Relaxed structures from a DFT study of the Mo vacancy on Si-terminated C11b MoSi2(112)

They can include metastable forms and reference structures, such as a clean host or a free molecule. Learned potentials proposed many of the starting structures, and made any amorphous part.

A slab (Mo59Si150), relaxed in r2SCAN with the first 90 atoms held:
209
Lattice="13.5521 13.584 0 -13.5521 9.056 0 0 0 24" pbc="T T F"
Si -1.136 2.264 6.5
Si -5.653 6.792 6.5
Si -1.136 6.792 6.5
Si 3.382 6.792 6.5
Si -10.17 11.32 6.5
Si -5.653 11.32 6.5
Si -1.136 11.32 6.5
Si 3.382 11.32 6.5
Si 7.899 11.32 6.5
Si -5.653 15.848 6.5
Si -1.136 15.848 6.5
Si 3.382 15.848 6.5
Si 7.899 15.848 6.5
Si -1.136 20.376 6.5
Si 3.382 20.376 6.5
Si -2.29 4.528 7.168
Si 2.228 4.528 7.168
Si -11.325 9.056 7.168
Si -6.807 9.056 7.168
Si -2.29 9.056 7.168
Si 2.228 9.056 7.168
Si 6.745 9.056 7.168
Si -6.807 13.584 7.168
Si -2.29 13.584 7.168
Si 2.228 13.584 7.168
Si 6.745 13.584 7.168
Si 11.262 13.584 7.168
Si -2.29 18.112 7.168
Si 2.228 18.112 7.168
Si 6.745 18.112 7.168
Mo 1.113 2.264 7.814
Mo -7.921 6.792 7.814
Mo -3.404 6.792 7.814
Mo 1.113 6.792 7.814
Mo 5.631 6.792 7.814
Mo -7.921 11.32 7.814
Mo -3.404 11.32 7.814
Mo 1.113 11.32 7.814
Mo 5.631 11.32 7.814
Mo 10.148 11.32 7.814
Mo -3.404 15.848 7.814
Mo 1.113 15.848 7.814
Mo 5.631 15.848 7.814
Mo 10.148 15.848 7.814
Mo 1.113 20.376 7.814
Si -0.001 0 8.459
Si -4.518 4.528 8.459
Si -0.001 4.528 8.459
Si 4.516 4.528 8.459
Si -9.036 9.056 8.459
Si -4.518 9.056 8.459
Si -0.001 9.056 8.459
Si 4.516 9.056 8.459
Si 9.034 9.056 8.459
Si -4.518 13.584 8.459
Si -0.001 13.584 8.459
Si 4.516 13.584 8.459
Si 9.034 13.584 8.459
Si -0.001 18.112 8.459
Si 4.516 18.112 8.459
Si -1.155 2.264 9.128
Si -5.672 6.792 9.128
Si -1.155 6.792 9.128
Si 3.362 6.792 9.128
Si -10.19 11.32 9.128
Si -5.672 11.32 9.128
Si -1.155 11.32 9.128
Si 3.362 11.32 9.128
Si 7.88 11.32 9.128
Si -5.672 15.848 9.128
Si -1.155 15.848 9.128
Si 3.362 15.848 9.128
Si 7.88 15.848 9.128
Si -1.155 20.376 9.128
Si 3.362 20.376 9.128
Mo -2.269 4.528 9.773
Mo 2.248 4.528 9.773
Mo -11.304 9.056 9.773
Mo -6.787 9.056 9.773
Mo -2.269 9.056 9.773
Mo 2.248 9.056 9.773
Mo 6.765 9.056 9.773
Mo -6.787 13.584 9.773
Mo -2.269 13.584 9.773
Mo 2.248 13.584 9.773
Mo 6.765 13.584 9.773
Mo 11.283 13.584 9.773
Mo -2.269 18.112 9.773
Mo 2.248 18.112 9.773
Mo 6.765 18.112 9.773
Si 1.113 2.272 10.411
Si -7.913 6.788 10.387
Si -3.397 6.785 10.417
Si 1.116 6.795 10.412
Si 5.635 6.792 10.414
Si -7.917 11.328 10.409
Si -3.4 11.315 10.416
Si 1.118 11.326 10.414
Si 5.635 11.313 10.413
Si 10.149 11.316 10.415
Si -3.398 15.843 10.416
Si 1.11 15.843 10.413
Si 5.645 15.832 10.399
Si 10.153 15.844 10.417
Si 1.104 20.378 10.404
Si 4.477 18.103 10.941
Si -4.531 4.525 11.09
Si -0.031 4.533 11.091
Si 4.491 4.533 11.09
Si -4.541 9.045 11.092
Si -9.065 9.087 11.072
Si -0.024 9.057 11.092
Si 4.492 9.058 11.09
Si 9.015 9.053 11.093
Si -4.537 13.584 11.092
Si -0.022 13.588 11.102
Si 4.496 13.567 11.088
Si 9.01 13.583 11.092
Si 13.527 13.591 11.091
Si -0.058 18.114 11.066
Mo -1.146 2.267 11.734
Mo -5.691 6.781 11.738
Mo -1.148 6.8 11.734
Mo 3.374 6.79 11.741
Mo -10.185 11.343 11.729
Mo -1.142 11.326 11.734
Mo 3.37 11.314 11.735
Mo 7.89 11.314 11.732
Mo -5.66 15.847 11.735
Mo -1.142 15.846 11.728
Mo 7.874 15.839 11.725
Mo 3.398 15.866 11.717
Mo -1.139 20.395 11.719
Mo -5.663 11.325 11.751
Mo 3.406 20.327 11.825
Si -2.311 4.513 12.327
Si 2.22 4.547 12.312
Si -2.294 9.046 12.32
Si 6.744 9.04 12.318
Si -11.333 9.057 12.33
Si -6.796 9.075 12.297
Si 2.223 9.072 12.317
Si 6.75 13.538 12.323
Si -6.804 13.58 12.316
Si -2.286 13.567 12.321
Si 2.222 13.642 12.336
Si 11.253 13.579 12.313
Si -2.279 18.11 12.337
Si 2.11 18.097 12.325
Si -6.732 4.51 12.414
Si -7.891 6.935 13.03
Si 5.696 15.687 13.128
Si 1.121 2.277 13.163
Si -3.382 6.817 13.2
Si 1.12 6.79 13.184
Si 5.644 6.804 13.186
Si -3.386 11.333 13.207
Si 1.127 11.314 13.163
Si 5.645 11.32 13.186
Si 10.161 11.343 13.202
Si -7.916 11.359 13.173
Si -3.394 15.875 13.183
Si 10.143 15.859 13.231
Si 1.122 20.338 13.204
Si 1.156 15.911 13.276
Si 4.43 17.927 13.372
Mo -4.532 4.532 13.632
Mo -0.055 4.537 13.644
Mo 4.461 4.527 13.648
Mo -4.583 9.035 13.638
Mo 4.465 9.038 13.643
Mo -9.078 9.102 13.58
Mo -0.054 9.075 13.644
Mo 8.982 9.058 13.64
Mo -4.566 13.589 13.645
Mo 4.468 13.567 13.635
Mo 8.969 13.579 13.643
Mo 13.504 13.601 13.633
Mo -0.118 18.139 13.577
Mo -0.043 13.6 13.65
Si -1.123 2.329 14.31
Si 3.381 6.745 14.321
Si -1.12 6.867 14.316
Si 3.42 11.239 14.308
Si -10.178 11.315 14.31
Si -5.633 11.4 14.329
Si -1.123 11.391 14.312
Si 7.888 11.366 14.311
Si -5.646 15.915 14.314
Si -1.115 15.938 14.302
Si -1.116 20.443 14.301
Si -5.664 6.719 14.351
Si 3.378 15.83 14.354
Si 7.826 15.987 14.352
Si -10.156 6.973 14.557
Si -6.865 9.378 14.734
Si 2.15 4.399 14.761
Si -2.375 4.843 14.771
Si 2.143 8.796 14.759
Si -11.397 9.133 14.78
Si 6.672 9.297 14.77
Si -2.397 9.361 14.762
Si 2.14 13.194 14.766
Si 6.694 13.737 14.798
Si -6.883 13.881 14.759
Si -2.372 13.938 14.755
Si 11.183 13.867 14.752
Si -2.368 18.427 14.789
Si -7.926 7.282 15.473

A slab (Mo59Si150), relaxed in r2SCAN with the first 90 atoms held:
209
Lattice="13.5521 13.584 0 -13.5521 9.056 0 0 0 24" pbc="T T F"
Si -1.136 2.264 6.5
Si -5.653 6.792 6.5
Si -1.136 6.792 6.5
Si 3.382 6.792 6.5
Si -10.17 11.32 6.5
Si -5.653 11.32 6.5
Si -1.136 11.32 6.5
Si 3.382 11.32 6.5
Si 7.899 11.32 6.5
Si -5.653 15.848 6.5
Si -1.136 15.848 6.5
Si 3.382 15.848 6.5
Si 7.899 15.848 6.5
Si -1.136 20.376 6.5
Si 3.382 20.376 6.5
Si -2.29 4.528 7.168
Si 2.228 4.528 7.168
Si -11.325 9.056 7.168
Si -6.807 9.056 7.168
Si -2.29 9.056 7.168
Si 2.228 9.056 7.168
Si 6.745 9.056 7.168
Si -6.807 13.584 7.168
Si -2.29 13.584 7.168
Si 2.228 13.584 7.168
Si 6.745 13.584 7.168
Si 11.262 13.584 7.168
Si -2.29 18.112 7.168
Si 2.228 18.112 7.168
Si 6.745 18.112 7.168
Mo 1.113 2.264 7.814
Mo -7.921 6.792 7.814
Mo -3.404 6.792 7.814
Mo 1.113 6.792 7.814
Mo 5.631 6.792 7.814
Mo -7.921 11.32 7.814
Mo -3.404 11.32 7.814
Mo 1.113 11.32 7.814
Mo 5.631 11.32 7.814
Mo 10.148 11.32 7.814
Mo -3.404 15.848 7.814
Mo 1.113 15.848 7.814
Mo 5.631 15.848 7.814
Mo 10.148 15.848 7.814
Mo 1.113 20.376 7.814
Si -0.001 0 8.459
Si -4.518 4.528 8.459
Si -0.001 4.528 8.459
Si 4.516 4.528 8.459
Si -9.036 9.056 8.459
Si -4.518 9.056 8.459
Si -0.001 9.056 8.459
Si 4.516 9.056 8.459
Si 9.034 9.056 8.459
Si -4.518 13.584 8.459
Si -0.001 13.584 8.459
Si 4.516 13.584 8.459
Si 9.034 13.584 8.459
Si -0.001 18.112 8.459
Si 4.516 18.112 8.459
Si -1.155 2.264 9.128
Si -5.672 6.792 9.128
Si -1.155 6.792 9.128
Si 3.362 6.792 9.128
Si -10.19 11.32 9.128
Si -5.672 11.32 9.128
Si -1.155 11.32 9.128
Si 3.362 11.32 9.128
Si 7.88 11.32 9.128
Si -5.672 15.848 9.128
Si -1.155 15.848 9.128
Si 3.362 15.848 9.128
Si 7.88 15.848 9.128
Si -1.155 20.376 9.128
Si 3.362 20.376 9.128
Mo -2.269 4.528 9.773
Mo 2.248 4.528 9.773
Mo -11.304 9.056 9.773
Mo -6.787 9.056 9.773
Mo -2.269 9.056 9.773
Mo 2.248 9.056 9.773
Mo 6.765 9.056 9.773
Mo -6.787 13.584 9.773
Mo -2.269 13.584 9.773
Mo 2.248 13.584 9.773
Mo 6.765 13.584 9.773
Mo 11.283 13.584 9.773
Mo -2.269 18.112 9.773
Mo 2.248 18.112 9.773
Mo 6.765 18.112 9.773
Si 1.119 2.26 10.414
Si -7.914 6.789 10.41
Si -3.399 6.787 10.415
Si 1.119 6.787 10.416
Si 5.632 6.788 10.41
Si -7.917 11.316 10.416
Si -3.4 11.312 10.415
Si 1.119 11.311 10.415
Si 5.632 11.315 10.412
Si 10.141 11.319 10.399
Si -3.405 15.849 10.4
Si 1.111 15.846 10.403
Si 5.635 15.841 10.416
Si 10.151 15.844 10.414
Si 1.108 20.377 10.396
Si -4.542 4.526 11.092
Si -0.024 4.527 11.091
Si 4.492 4.525 11.094
Si -9.062 9.056 11.091
Si -4.542 9.053 11.093
Si -0.022 9.051 11.091
Si 4.496 9.056 11.095
Si 9.031 9.057 11.106
Si -4.543 13.581 11.093
Si -0.018 13.573 11.094
Si 4.492 13.584 11.088
Si 9.007 13.589 11.087
Si 13.531 13.593 11.088
Si -0.034 18.112 11.09
Si 4.503 18.112 11.082
Mo -1.144 2.266 11.737
Mo -5.662 6.791 11.738
Mo -1.142 6.792 11.738
Mo 3.377 6.793 11.739
Mo -10.181 11.317 11.743
Mo -5.66 11.32 11.738
Mo -1.142 11.312 11.737
Mo 3.374 11.321 11.737
Mo 7.895 11.327 11.731
Mo -5.657 15.85 11.733
Mo -1.14 15.843 11.726
Mo 7.889 15.848 11.733
Mo 3.362 15.855 11.74
Mo -1.145 20.4 11.705
Mo 3.372 20.376 11.714
Si -2.293 4.513 12.315
Si 2.224 4.512 12.319
Si -11.336 9.018 12.331
Si -6.814 9.043 12.312
Si -2.293 9.039 12.316
Si 2.228 9.046 12.317
Si 6.753 9.051 12.315
Si -2.289 13.54 12.3
Si -6.809 13.572 12.316
Si 2.227 13.572 12.316
Si 6.739 13.575 12.317
Si 11.254 13.579 12.321
Si -2.223 18.116 12.312
Si 2.279 18.118 12.327
Si 6.739 18.095 12.32
Si 10.133 11.353 13.139
Si 1.088 15.829 13.149
Si -3.393 15.884 13.113
Si 1.089 20.355 13.091
Si -3.397 2.283 13.182
Si 1.116 2.279 13.177
Si -7.887 6.814 13.192
Si -3.394 6.813 13.192
Si 1.125 6.813 13.187
Si 5.652 6.817 13.188
Si -7.908 11.338 13.186
Si -3.391 11.338 13.196
Si 1.124 11.341 13.189
Si 5.653 11.34 13.204
Si 5.642 15.859 13.211
Mo -4.569 4.526 13.641
Mo -0.055 4.527 13.646
Mo 4.466 4.532 13.647
Mo -9.104 9.048 13.645
Mo -4.578 9.056 13.644
Mo -0.05 9.059 13.644
Mo 4.471 9.06 13.647
Mo 9.01 9.063 13.641
Mo -4.562 13.601 13.642
Mo -0.056 13.585 13.642
Mo 4.467 13.581 13.629
Mo 8.973 13.593 13.637
Mo 13.483 13.564 13.644
Mo 4.472 18.11 13.616
Si -1.116 2.318 14.314
Si -10.104 6.802 14.283
Si -5.636 6.844 14.323
Si -1.117 6.866 14.319
Si 3.403 6.868 14.318
Si -10.142 11.394 14.324
Si -5.631 11.397 14.322
Si -1.112 11.393 14.328
Si 3.393 11.386 14.317
Si 7.918 11.382 14.316
Si -5.619 15.93 14.317
Si 3.354 15.942 14.333
Si 7.907 15.911 14.311
Si -1.011 16.083 14.341
Si -1.179 20.4 14.285
Si -2.378 4.856 14.746
Si 6.695 9.322 14.748
Si -6.9 9.381 14.743
Si -2.38 9.384 14.746
Si -6.884 13.903 14.748
Si -2.35 14.013 14.673
Si -2.23 18.249 14.705
Si 1.947 18.466 14.717
Si -6.903 4.804 14.765
Si 2.138 4.865 14.751
Si 2.147 9.35 14.755
Si -11.437 9.441 14.759
Si 2.172 13.833 14.754
Si 6.662 13.857 14.763
Si 11.171 13.886 14.763

A slab (Mo59Si150), relaxed in r2SCAN with the first 90 atoms held:
209
Lattice="13.5521 13.584 0 -13.5521 9.056 0 0 0 24" pbc="T T F"
Si -1.136 2.264 6.5
Si -5.653 6.792 6.5
Si -1.136 6.792 6.5
Si 3.382 6.792 6.5
Si -10.17 11.32 6.5
Si -5.653 11.32 6.5
Si -1.136 11.32 6.5
Si 3.382 11.32 6.5
Si 7.899 11.32 6.5
Si -5.653 15.848 6.5
Si -1.136 15.848 6.5
Si 3.382 15.848 6.5
Si 7.899 15.848 6.5
Si -1.136 20.376 6.5
Si 3.382 20.376 6.5
Si -2.29 4.528 7.168
Si 2.228 4.528 7.168
Si -11.325 9.056 7.168
Si -6.807 9.056 7.168
Si -2.29 9.056 7.168
Si 2.228 9.056 7.168
Si 6.745 9.056 7.168
Si -6.807 13.584 7.168
Si -2.29 13.584 7.168
Si 2.228 13.584 7.168
Si 6.745 13.584 7.168
Si 11.262 13.584 7.168
Si -2.29 18.112 7.168
Si 2.228 18.112 7.168
Si 6.745 18.112 7.168
Mo 1.113 2.264 7.814
Mo -7.921 6.792 7.814
Mo -3.404 6.792 7.814
Mo 1.113 6.792 7.814
Mo 5.631 6.792 7.814
Mo -7.921 11.32 7.814
Mo -3.404 11.32 7.814
Mo 1.113 11.32 7.814
Mo 5.631 11.32 7.814
Mo 10.148 11.32 7.814
Mo -3.404 15.848 7.814
Mo 1.113 15.848 7.814
Mo 5.631 15.848 7.814
Mo 10.148 15.848 7.814
Mo 1.113 20.376 7.814
Si -0.001 0 8.459
Si -4.518 4.528 8.459
Si -0.001 4.528 8.459
Si 4.516 4.528 8.459
Si -9.036 9.056 8.459
Si -4.518 9.056 8.459
Si -0.001 9.056 8.459
Si 4.516 9.056 8.459
Si 9.034 9.056 8.459
Si -4.518 13.584 8.459
Si -0.001 13.584 8.459
Si 4.516 13.584 8.459
Si 9.034 13.584 8.459
Si -0.001 18.112 8.459
Si 4.516 18.112 8.459
Si -1.155 2.264 9.128
Si -5.672 6.792 9.128
Si -1.155 6.792 9.128
Si 3.362 6.792 9.128
Si -10.19 11.32 9.128
Si -5.672 11.32 9.128
Si -1.155 11.32 9.128
Si 3.362 11.32 9.128
Si 7.88 11.32 9.128
Si -5.672 15.848 9.128
Si -1.155 15.848 9.128
Si 3.362 15.848 9.128
Si 7.88 15.848 9.128
Si -1.155 20.376 9.128
Si 3.362 20.376 9.128
Mo -2.269 4.528 9.773
Mo 2.248 4.528 9.773
Mo -11.304 9.056 9.773
Mo -6.787 9.056 9.773
Mo -2.269 9.056 9.773
Mo 2.248 9.056 9.773
Mo 6.765 9.056 9.773
Mo -6.787 13.584 9.773
Mo -2.269 13.584 9.773
Mo 2.248 13.584 9.773
Mo 6.765 13.584 9.773
Mo 11.283 13.584 9.773
Mo -2.269 18.112 9.773
Mo 2.248 18.112 9.773
Mo 6.765 18.112 9.773
Si 1.107 2.263 10.399
Si -7.923 6.79 10.403
Si -3.4 6.785 10.416
Si 1.116 6.788 10.413
Si 5.636 6.788 10.414
Si -7.926 11.321 10.396
Si -3.396 11.317 10.41
Si 1.118 11.315 10.415
Si 5.636 11.315 10.416
Si 10.149 11.316 10.41
Si -3.4 15.844 10.416
Si 1.118 15.84 10.415
Si 5.636 15.839 10.415
Si 10.15 15.843 10.411
Si 1.112 20.377 10.4
Si -0.003 0.002 11.105
Si -4.542 4.528 11.087
Si -0.028 4.533 11.087
Si 4.496 4.537 11.088
Si -9.069 9.056 11.09
Si -4.532 9.056 11.082
Si -0.025 9.054 11.092
Si 4.493 9.055 11.091
Si 9.009 9.053 11.094
Si -4.545 13.585 11.091
Si -0.024 13.581 11.093
Si 4.495 13.579 11.091
Si 9.014 13.584 11.095
Si -0.026 18.11 11.093
Si 4.5 18.102 11.094
Mo -1.14 2.271 11.731
Mo -5.673 6.8 11.74
Mo -1.146 6.792 11.733
Mo 3.374 6.794 11.737
Mo -10.179 11.344 11.705
Mo -5.662 11.32 11.714
Mo -1.145 11.319 11.737
Mo 3.375 11.32 11.738
Mo 7.894 11.32 11.739
Mo -5.663 15.845 11.743
Mo -1.142 15.849 11.738
Mo 3.376 15.84 11.737
Mo 7.892 15.849 11.737
Mo -1.139 20.378 11.733
Mo 3.378 20.372 11.726
Si -2.295 4.519 12.317
Si 2.219 4.523 12.321
Si -2.296 9.039 12.32
Si 2.224 9.041 12.315
Si 6.742 9.04 12.319
Si -11.257 9.06 12.312
Si -6.756 9.062 12.327
Si -6.819 13.546 12.331
Si -2.297 13.571 12.312
Si 2.224 13.567 12.316
Si 6.745 13.573 12.317
Si 11.27 13.579 12.315
Si -2.292 18.1 12.316
Si 2.228 18.068 12.3
Si 6.745 18.1 12.316
Si 1.098 2.297 13.139
Si -7.947 6.774 13.149
Si -7.945 11.3 13.09
Si 1.123 20.413 13.111
Si -3.382 2.284 13.203
Si -3.393 6.803 13.211
Si 1.121 6.811 13.181
Si 5.633 6.808 13.177
Si -3.37 11.342 13.191
Si 1.123 11.341 13.191
Si 5.643 11.342 13.187
Si 10.169 11.345 13.188
Si -3.391 15.866 13.186
Si 1.126 15.867 13.196
Si 5.641 15.87 13.188
Mo -4.568 4.525 13.629
Mo -0.062 4.537 13.637
Mo 4.448 4.508 13.644
Mo -4.563 9.054 13.616
Mo -0.052 9.054 13.641
Mo 4.462 9.055 13.646
Mo 8.983 9.06 13.647
Mo -4.586 13.576 13.644
Mo -0.06 13.584 13.644
Mo 4.467 13.587 13.644
Mo 8.989 13.588 13.646
Mo 13.527 13.592 13.641
Mo -0.045 18.129 13.642
Mo 4.461 18.113 13.642
Si -1.117 2.326 14.316
Si 3.402 6.847 14.315
Si -5.679 6.886 14.333
Si -1.128 6.855 14.311
Si -10.043 7.032 14.341
Si -10.213 11.345 14.284
Si -5.586 11.33 14.282
Si -1.119 11.372 14.323
Si 3.4 11.394 14.32
Si 7.921 11.396 14.318
Si -5.625 15.922 14.324
Si -1.113 15.926 14.322
Si 3.406 15.921 14.329
Si 7.911 15.915 14.317
Si -1.102 20.459 14.317
Si -11.266 9.195 14.705
Si -7.088 9.413 14.717
Si 2.138 9.386 14.746
Si -2.382 13.909 14.743
Si 2.137 13.914 14.745
Si 11.212 13.851 14.747
Si -2.367 18.431 14.748
Si 2.169 18.547 14.671
Si -6.863 4.78 14.754
Si -2.373 4.802 14.763
Si 2.136 4.831 14.763
Si -2.385 9.332 14.765
Si 6.655 9.395 14.751
Si 6.664 13.88 14.754
Si -6.92 13.97 14.759

A slab (Mo59Si150), relaxed in r2SCAN with the first 90 atoms held:
209
Lattice="13.5521 13.584 0 -13.5521 9.056 0 0 0 24" pbc="T T F"
Si -1.136 2.264 6.5
Si -5.653 6.792 6.5
Si -1.136 6.792 6.5
Si 3.382 6.792 6.5
Si -10.17 11.32 6.5
Si -5.653 11.32 6.5
Si -1.136 11.32 6.5
Si 3.382 11.32 6.5
Si 7.899 11.32 6.5
Si -5.653 15.848 6.5
Si -1.136 15.848 6.5
Si 3.382 15.848 6.5
Si 7.899 15.848 6.5
Si -1.136 20.376 6.5
Si 3.382 20.376 6.5
Si -2.29 4.528 7.168
Si 2.228 4.528 7.168
Si -11.325 9.056 7.168
Si -6.807 9.056 7.168
Si -2.29 9.056 7.168
Si 2.228 9.056 7.168
Si 6.745 9.056 7.168
Si -6.807 13.584 7.168
Si -2.29 13.584 7.168
Si 2.228 13.584 7.168
Si 6.745 13.584 7.168
Si 11.262 13.584 7.168
Si -2.29 18.112 7.168
Si 2.228 18.112 7.168
Si 6.745 18.112 7.168
Mo 1.113 2.264 7.814
Mo -7.921 6.792 7.814
Mo -3.404 6.792 7.814
Mo 1.113 6.792 7.814
Mo 5.631 6.792 7.814
Mo -7.921 11.32 7.814
Mo -3.404 11.32 7.814
Mo 1.113 11.32 7.814
Mo 5.631 11.32 7.814
Mo 10.148 11.32 7.814
Mo -3.404 15.848 7.814
Mo 1.113 15.848 7.814
Mo 5.631 15.848 7.814
Mo 10.148 15.848 7.814
Mo 1.113 20.376 7.814
Si -0.001 0 8.459
Si -4.518 4.528 8.459
Si -0.001 4.528 8.459
Si 4.516 4.528 8.459
Si -9.036 9.056 8.459
Si -4.518 9.056 8.459
Si -0.001 9.056 8.459
Si 4.516 9.056 8.459
Si 9.034 9.056 8.459
Si -4.518 13.584 8.459
Si -0.001 13.584 8.459
Si 4.516 13.584 8.459
Si 9.034 13.584 8.459
Si -0.001 18.112 8.459
Si 4.516 18.112 8.459
Si -1.155 2.264 9.128
Si -5.672 6.792 9.128
Si -1.155 6.792 9.128
Si 3.362 6.792 9.128
Si -10.19 11.32 9.128
Si -5.672 11.32 9.128
Si -1.155 11.32 9.128
Si 3.362 11.32 9.128
Si 7.88 11.32 9.128
Si -5.672 15.848 9.128
Si -1.155 15.848 9.128
Si 3.362 15.848 9.128
Si 7.88 15.848 9.128
Si -1.155 20.376 9.128
Si 3.362 20.376 9.128
Mo -2.269 4.528 9.773
Mo 2.248 4.528 9.773
Mo -11.304 9.056 9.773
Mo -6.787 9.056 9.773
Mo -2.269 9.056 9.773
Mo 2.248 9.056 9.773
Mo 6.765 9.056 9.773
Mo -6.787 13.584 9.773
Mo -2.269 13.584 9.773
Mo 2.248 13.584 9.773
Mo 6.765 13.584 9.773
Mo 11.283 13.584 9.773
Mo -2.269 18.112 9.773
Mo 2.248 18.112 9.773
Mo 6.765 18.112 9.773
Si 1.113 2.264 10.421
Si -7.914 6.791 10.419
Si -3.401 6.79 10.419
Si 1.114 6.789 10.412
Si 5.626 6.793 10.399
Si -7.914 11.318 10.414
Si -3.4 11.313 10.415
Si 1.115 11.307 10.409
Si 5.621 11.326 10.396
Si 10.157 11.323 10.389
Si -3.419 15.823 10.389
Si 1.121 15.829 10.405
Si 5.631 15.857 10.424
Si 10.15 15.853 10.416
Si 1.122 20.388 10.421
Si -0.02 18.069 10.999
Si -4.549 4.535 11.091
Si -0.028 4.527 11.096
Si 4.495 4.536 11.09
Si -9.053 9.061 11.09
Si -4.541 9.054 11.093
Si -0.023 9.051 11.094
Si 4.517 9.063 11.106
Si 8.975 9.054 11.086
Si -0.017 13.55 11.082
Si -4.541 13.578 11.1
Si 4.486 13.604 11.088
Si 9.012 13.6 11.089
Si 13.525 13.582 11.105
Si 4.506 18.128 11.089
Mo -10.187 6.818 11.729
Mo -5.665 6.798 11.734
Mo -1.145 6.795 11.742
Mo 3.381 6.804 11.732
Mo -10.172 11.339 11.729
Mo -5.658 11.323 11.737
Mo -1.146 11.314 11.737
Mo 3.377 11.33 11.731
Mo -5.665 15.845 11.717
Mo -1.138 15.774 11.663
Mo 3.344 15.864 11.737
Mo 7.884 15.859 11.725
Mo -1.164 2.267 11.76
Mo 7.899 11.329 11.755
Mo -1.127 20.357 11.786
Si -2.252 17.933 12.207
Si -2.3 4.522 12.314
Si 2.226 4.53 12.312
Si -6.813 9.045 12.311
Si -2.296 9.046 12.319
Si -11.315 9.106 12.303
Si 2.232 9.051 12.315
Si 6.815 9.061 12.346
Si -2.301 13.546 12.303
Si -6.81 13.551 12.301
Si 2.214 13.569 12.309
Si 6.731 13.649 12.312
Si 11.253 13.554 12.345
Si 6.724 18.095 12.328
Si 2.335 18.134 12.414
Si 10.104 11.248 12.984
Si 5.631 6.829 13.119
Si 5.606 11.353 13.12
Si 1.09 15.794 13.131
Si 1.145 2.32 13.219
Si -7.906 6.828 13.224
Si -3.403 6.811 13.196
Si 1.13 6.822 13.202
Si -7.906 11.348 13.202
Si -3.395 11.347 13.204
Si 1.12 11.346 13.202
Si -3.429 15.928 13.154
Si 10.122 15.86 13.189
Si 1.296 20.562 13.247
Si 5.634 15.858 13.272
Si 0.109 18.502 13.442
Mo -4.571 4.525 13.64
Mo -0.049 4.545 13.646
Mo 4.475 4.56 13.641
Mo -9.082 9.082 13.641
Mo -4.568 9.068 13.639
Mo -0.052 9.062 13.642
Mo 4.489 9.079 13.649
Mo -0.073 13.59 13.64
Mo 4.433 13.607 13.623
Mo 8.984 13.57 13.617
Mo 4.521 18.13 13.638
Mo -0.029 0.071 13.651
Mo -4.571 13.621 13.65
Si -1.142 2.341 14.334
Si -5.642 6.857 14.314
Si -1.132 6.861 14.323
Si 3.403 6.884 14.317
Si -10.143 11.411 14.314
Si -5.63 11.414 14.325
Si -1.13 11.386 14.323
Si 3.391 11.398 14.319
Si 7.876 15.839 14.31
Si -5.574 16.112 14.307
Si -1.139 16.164 14.265
Si 7.896 11.26 14.42
Si 3.321 16.026 14.354
Mo -2.127 18.7 14.407
Si 3.438 20.339 14.377
Si -0.785 20.617 14.577
Si -2.37 4.8 14.743
Si 2.155 4.837 14.747
Si -6.878 9.376 14.739
Si 2.156 9.352 14.748
Si 6.637 13.352 14.716
Si 2.161 13.892 14.739
Si -6.869 14.006 14.683
Si -2.344 13.954 14.691
Si -6.857 4.771 14.768
Si 6.72 9.124 14.781
Si -11.366 9.347 14.756
Si -2.369 9.328 14.756
Si 11.181 13.82 14.79
Si 10.143 11.63 15.418
